First-principles data

1. 4H-SiC in P63mc, Be on Si's site next to interstitial H, 4H polytype, charge 0, spin 1/2, on the quasi-cubic site of Si, about C1 symmetry, nucleus: Be with 1 H at 1.65 Å and 3 C at 1.74 to 1.93 Å, part of the defect, 1.93 Å from the atom with the most spin: PBEsol on HSE06 geometries isotropic ⁹Be HFCC a_iso 1.63 MHz, ⁹Be anisotropic hyperfine parameter b (A∥ = a + 2b) -0.98 MHz, quadrupole interaction constant eQV_zz/h for ⁹Be 1.96 MHz, Voronoi spin population of the atom 0.032 electrons
2. wurtzite AlN in P63mc, Be on Al's site next to Ge on Al's site, charge -1, spin 1/2, about Cs symmetry, nucleus: Be with 4 N at 1.79 to 1.84 Å, part of the defect, 3.15 Å from the atom with the most spin: DD-PBE0 on HSE06 geometries (remark: this charge is never the stable one) isotropic ⁹Be HFCC a_iso -2.79 MHz, ⁹Be anisotropic hyperfine parameter b (A∥ = a + 2b) -0.47 MHz, quadrupole interaction constant eQV_zz/h for ⁹Be 0.05 MHz, Voronoi spin population of the atom 0.013 electrons
3. beta-Ga₂O₃ in C2/m, Be_Ga-Be_Ga pair, charge -1, spin 1/2, on the Ga site with 4 O at a mean 1.84 Å and the Ga site with 4 O at a mean 1.84 Å, about Cs symmetry, nucleus: Be with 4 O at 1.64 to 1.81 Å, part of the defect, 1.81 Å from the atom with the most spin, mean of 2 alike: PBEsol on HSE06 geometries isotropic ⁹Be HFCC a_iso 2.60 MHz, ⁹Be anisotropic hyperfine parameter b (A∥ = a + 2b) -0.92 MHz, quadrupole interaction constant eQV_zz/h for ⁹Be 0.65 MHz, Voronoi spin population of the atom -0.007 electrons